Simulation summary

We ran hybrid DFT (HSE06) on mobile electrons in tetragonal Pt₃NdB [#99] and found that its absolute Seebeck coefficient S(T = 600 K) at doping level N = 1e+18 cm⁻³ is 1 uV/K, its absolute Seebeck coefficient S(T = 600 K) at doping level N = 1e+19 cm⁻³ is 1 uV/K, its absolute Seebeck coefficient S(T = 600 K) at doping level N = 1e+20 cm⁻³ is 0 uV/K and its absolute Seebeck coefficient S(T = 600 K) at doping level N = 1e+21 cm⁻³ is -3 uV/K.
When mobile electrons in monoclinic InVO₈Se₂ [#6] is calculated with HSE06 + SOC, the absolute Seebeck coefficient S(T = 600 K) at doping level N = 1e+18 cm⁻³ is -749 uV/K, the absolute Seebeck coefficient S(T = 600 K) at doping level N = 1e+19 cm⁻³ is -551 uV/K, the absolute Seebeck coefficient S(T = 600 K) at doping level N = 1e+20 cm⁻³ is -351 uV/K and the absolute Seebeck coefficient S(T = 600 K) at doping level N = 1e+21 cm⁻³ is -143 uV/K.
When hole transport in trigonal MgCaSrF₆ [#163] is calculated with r²SCAN + SOC (remark: The holes are so heavy that they may hop rather than move in bands, which the calculation assumes), the absolute Seebeck coefficient S(T = 600 K) at doping level N = 1e+18 cm⁻³ is 902 uV/K, the absolute Seebeck coefficient S(T = 600 K) at doping level N = 1e+19 cm⁻³ is 704 uV/K, the absolute Seebeck coefficient S(T = 600 K) at doping level N = 1e+20 cm⁻³ is 505 uV/K and the absolute Seebeck coefficient S(T = 600 K) at doping level N = 1e+21 cm⁻³ is 306 uV/K.
When electrons in BiGaO3 [Pcca] is calculated with r²SCAN + SOC, the absolute Seebeck coefficient S(T = 600 K) at doping level N = 1e+18 cm⁻³ is -462 uV/K, the absolute Seebeck coefficient S(T = 600 K) at doping level N = 1e+19 cm⁻³ is -268 uV/K and the absolute Seebeck coefficient S(T = 600 K) at doping level N = 1e+20 cm⁻³ is -104 uV/K.
We ran HSE06 + SOC on mobile electrons in rhombohedral AlBiF₆ [#148] (remark: The electrons are so heavy that they may hop rather than move in bands, which the calculation assumes) and found that its absolute Seebeck coefficient S(T = 600 K) at doping level N = 1e+18 cm⁻³ is -818 uV/K, its absolute Seebeck coefficient S(T = 600 K) at doping level N = 1e+19 cm⁻³ is -620 uV/K, its absolute Seebeck coefficient S(T = 600 K) at doping level N = 1e+20 cm⁻³ is -421 uV/K and its absolute Seebeck coefficient S(T = 600 K) at doping level N = 1e+21 cm⁻³ is -221 uV/K.
When hole transport in tetragonal ScCuBa₂O₄ [#123] is calculated with HSE06 + SOC, the absolute Seebeck coefficient S(T = 600 K) at doping level N = 1e+18 cm⁻³ is 808 uV/K, the absolute Seebeck coefficient S(T = 600 K) at doping level N = 1e+19 cm⁻³ is 610 uV/K, the absolute Seebeck coefficient S(T = 600 K) at doping level N = 1e+20 cm⁻³ is 415 uV/K and the absolute Seebeck coefficient S(T = 600 K) at doping level N = 1e+21 cm⁻³ is 234 uV/K.
When hole transport in rhombohedral InTlS₂ [#166] is calculated with r²SCAN + SOC (remark: The undoped crystal's own electrons and holes change the coefficient by 10 μV/K or more up to 10¹⁸ per cm³ at 900 K, and the second set's often at heavier doping and lower temperature too. Those values hang on the gap, and on giving electrons and holes the same relaxation time. r2SCAN usually makes a gap too narrow. HSE06 gives these bands a gap of 1.21 eV), the absolute Seebeck coefficient S(T = 600 K) at doping level N = 1e+18 cm⁻³ is 546 uV/K, the absolute Seebeck coefficient S(T = 600 K) at doping level N = 1e+19 cm⁻³ is 349 uV/K, the absolute Seebeck coefficient S(T = 600 K) at doping level N = 1e+20 cm⁻³ is 162 uV/K and the absolute Seebeck coefficient S(T = 600 K) at doping level N = 1e+21 cm⁻³ is 57 uV/K.
We ran r²SCAN + SOC on hole transport in Ti₄AlN₃ MAX phase (remark: The undoped crystal's own electrons and holes change the coefficient by 10 μV/K or more up to 10²¹ per cm³ at 300 K, up to 10²¹ at 600 K and up to 10²¹ at 900 K, and the second set's often at heavier doping and lower temperature too. Those values, of which some even have their sign reversed, hang on the overlap, and on giving electrons and holes the same relaxation time. r2SCAN can close a real gap. HSE06 gives these bands no gap) and found that its absolute Seebeck coefficient S(T = 600 K) at doping level N = 1e+18 cm⁻³ is -30 uV/K, its absolute Seebeck coefficient S(T = 600 K) at doping level N = 1e+19 cm⁻³ is -30 uV/K, its absolute Seebeck coefficient S(T = 600 K) at doping level N = 1e+20 cm⁻³ is -27 uV/K and its absolute Seebeck coefficient S(T = 600 K) at doping level N = 1e+21 cm⁻³ is -2 uV/K.
When hole transport in rock salt YN is calculated with r²SCAN + SOC (remark: The undoped crystal's own electrons and holes change the coefficient by 10 μV/K or more up to 10¹⁸ per cm³ at 600 K and up to 10¹⁹ at 900 K, and the second set's often at heavier doping and lower temperature too. Those values, of which some even have their sign reversed, hang on the gap, and on giving electrons and holes the same relaxation time. r2SCAN usually makes a gap too narrow. HSE06 gives these bands a gap of 1.07 eV), the absolute Seebeck coefficient S(T = 600 K) at doping level N = 1e+18 cm⁻³ is 454 uV/K, the absolute Seebeck coefficient S(T = 600 K) at doping level N = 1e+19 cm⁻³ is 423 uV/K, the absolute Seebeck coefficient S(T = 600 K) at doping level N = 1e+20 cm⁻³ is 236 uV/K and the absolute Seebeck coefficient S(T = 600 K) at doping level N = 1e+21 cm⁻³ is 97 uV/K.
We ran HSE06 + SOC on mobile electrons in stannite-type CdCu₂GeTe₄ and found that its absolute Seebeck coefficient S(T = 600 K) at doping level N = 1e+18 cm⁻³ is -433 uV/K, its absolute Seebeck coefficient S(T = 600 K) at doping level N = 1e+19 cm⁻³ is -275 uV/K, its absolute Seebeck coefficient S(T = 600 K) at doping level N = 1e+20 cm⁻³ is -112 uV/K and its absolute Seebeck coefficient S(T = 600 K) at doping level N = 1e+21 cm⁻³ is -36 uV/K.
We ran r²SCAN + SOC on holes in alpha-YSF [P4/nmm] and found that its absolute Seebeck coefficient S(T = 600 K) at doping level N = 1e+18 cm⁻³ is 666 uV/K, its absolute Seebeck coefficient S(T = 600 K) at doping level N = 1e+19 cm⁻³ is 468 uV/K, its absolute Seebeck coefficient S(T = 600 K) at doping level N = 1e+20 cm⁻³ is 280 uV/K and its absolute Seebeck coefficient S(T = 600 K) at doping level N = 1e+21 cm⁻³ is 133 uV/K.
When hole transport in monoclinic CaSr₅Te₆ [#12] is calculated with r²SCAN + SOC, the absolute Seebeck coefficient S(T = 600 K) at doping level N = 1e+18 cm⁻³ is 555 uV/K, the absolute Seebeck coefficient S(T = 600 K) at doping level N = 1e+19 cm⁻³ is 358 uV/K, the absolute Seebeck coefficient S(T = 600 K) at doping level N = 1e+20 cm⁻³ is 175 uV/K and the absolute Seebeck coefficient S(T = 600 K) at doping level N = 1e+21 cm⁻³ is 56 uV/K.
When mobile electrons in skutterudite IrSb₃ is calculated with HSE06 + SOC, the absolute Seebeck coefficient S(T = 600 K) at doping level N = 1e+18 cm⁻³ is -562 uV/K, the absolute Seebeck coefficient S(T = 600 K) at doping level N = 1e+19 cm⁻³ is -372 uV/K, the absolute Seebeck coefficient S(T = 600 K) at doping level N = 1e+20 cm⁻³ is -225 uV/K and the absolute Seebeck coefficient S(T = 600 K) at doping level N = 1e+21 cm⁻³ is -122 uV/K.
We ran r²SCAN + SOC on hole transport in CsCl-type AgLi [#221] (remark: The undoped crystal's own electrons and holes change the coefficient by 10 μV/K or more up to 10²⁰ per cm³ at 300 K, up to 10²¹ at 600 K and up to 10²¹ at 900 K, and the second set's often at heavier doping and lower temperature too. Those values, of which some even have their sign reversed, hang on the overlap, and on giving electrons and holes the same relaxation time. r2SCAN can close a real gap. HSE06 gives these bands no gap) and found that its absolute Seebeck coefficient S(T = 600 K) at doping level N = 1e+18 cm⁻³ is -6 uV/K, its absolute Seebeck coefficient S(T = 600 K) at doping level N = 1e+19 cm⁻³ is -6 uV/K, its absolute Seebeck coefficient S(T = 600 K) at doping level N = 1e+20 cm⁻³ is -6 uV/K and its absolute Seebeck coefficient S(T = 600 K) at doping level N = 1e+21 cm⁻³ is -6 uV/K.
When mobile electrons in rhombohedral SnIn₂MgO₆ [#146] is calculated with HSE06 + SOC, the absolute Seebeck coefficient S(T = 600 K) at doping level N = 1e+18 cm⁻³ is -409 uV/K, the absolute Seebeck coefficient S(T = 600 K) at doping level N = 1e+19 cm⁻³ is -218 uV/K and the absolute Seebeck coefficient S(T = 600 K) at doping level N = 1e+20 cm⁻³ is -73 uV/K.
When hole transport in monoclinic ordered BaTe₀.₅Se₀.₂₅S₀.₂₅ [#10] is calculated with r²SCAN + SOC, the absolute Seebeck coefficient S(T = 600 K) at doping level N = 1e+18 cm⁻³ is 567 uV/K, the absolute Seebeck coefficient S(T = 600 K) at doping level N = 1e+19 cm⁻³ is 372 uV/K, the absolute Seebeck coefficient S(T = 600 K) at doping level N = 1e+20 cm⁻³ is 202 uV/K and the absolute Seebeck coefficient S(T = 600 K) at doping level N = 1e+21 cm⁻³ is 94 uV/K.